First-principles data

formula & symmetry & system & method & remark & E$_{form}$ [eV] \\
\hline
MgTi$_{5}$Ni$_{6}$ & C2/m & point defect v$_{\mathrm{Ti}}^{×}$ (site 2 of 3), 24-atom supercell, referenced to the pure elements & WC & doubtful: it includes the strain energy of another functional's geometry & 2.23 \\
Si$_{5}$C$_{7}$ & Pmm2 & point defect Si$_{\mathrm{C}}^{×}$ (site 6 of 7), 48-site supercell, μ_Si at the Si-rich limit & DFT-LDA & doubtful: it includes the strain energy of another functional's geometry & 1.07 \\
HfRe$_{3}$S$_{4}$Te$_{4}$ & R3m & point defect Hf$_{\mathrm{i}}^{×}$, 24-atom supercell, referenced to the pure elements & MACE-MPA-0 (machine-learned potential) & - & 0.32 \\
Ru$_{2}$GeSn & P4/mmm & point defect Sn$_{\mathrm{Ge}}^{×}$, 32-atom supercell, referenced to the pure elements & GGA-PBEsol & - & 0.59 \\
Hf4NbCN4 & Cm & neutral N vacancy (site 4 of 4), 30-atom cell, from the pure elements & optB88-vdW & doubtful: it includes the strain energy of another functional's geometry & 4.05 \\
Hf3TiVN5 & R3m & neutral V vacancy, 40-atom cell, from the pure elements & MACE-MPA-0 (machine-learned potential) & - & 1.62 \\
Ti$_{4}$CrCN$_{4}$ & C2/m & point defect v$_{\mathrm{N}}^{×}$ (next to 1 Cr and 5 Ti), 30-atom supercell, referenced to the pure elements & HSE & not the ground state; doubtful: it includes the strain energy of another functional's geometry & 2.57 \\
Tl$_{2}$ZrSe$_{3}$ & P2$_{1}$/m & point defect v$_{\mathrm{Se}}^{×}$ (3-fold site), 24-atom supercell, referenced to the pure elements & r²SCAN+SOC & doubtful: it includes the strain energy of another functional's geometry & 3.47 \\